Simulation summary

bare amorphous InGaZnO4, Cl atom (bonded to Ga, and to In of the surface) of intact adsorbed GaCl3, coverage 0.86 per nm² by r2SCAN+rVV10 (remark: one small patch, and a learned potential made the glass; partly dissociated, with a bond stretched by over 18%) => bond length Cl-Ga 2.34 Å, bond length Cl-In (to the surface) 2.61 Å, height above the adsorbate-free surface's top heavy atom 0.8 Å